Computed values

tetragonal Y2CoAl4Si2 (space group I4/mmm) was studied in r²SCAN, where its Y 4d partial density of states at the Fermi level per eV per Y atom equals 0.47, its Co 3d partial density of states at the Fermi level per eV per Co atom equals 0.29, its Al 3p partial density of states at the Fermi level per eV per Al atom equals 0.089 and its Si 3p partial density of states at the Fermi level per eV per Si atom equals 0.10. rhombohedral Mg4Pt3 (space group R-3m) was studied in r²SCAN, where its Pt 5d partial density of states at the Fermi level per eV per Pt atom equals 0.14. Within r2SCAN+rVV10, monoclinic TiAsSe4 (space group C2/m) is found to have a Ti 3d partial density of states at the Fermi level per eV per Ti atom of 0.49, an As 4s partial density of states at the Fermi level per eV per As atom of 0.24, an As 4p partial density of states at the Fermi level per eV per As atom of 0.061 and a Se 4p partial density of states at the Fermi level per eV per Se atom of 0.48. tetragonal AcNiSi3 (space group I4mm) was studied in r²SCAN, where its Ac 6d partial density of states at the Fermi level per eV per Ac atom equals 0.14, its Ac 5f partial density of states at the Fermi level per eV per Ac atom equals 0.086, its Ni 3d partial density of states at the Fermi level per eV per Ni atom equals 0.19 and its Si 3p partial density of states at the Fermi level per eV per Si atom equals 0.16.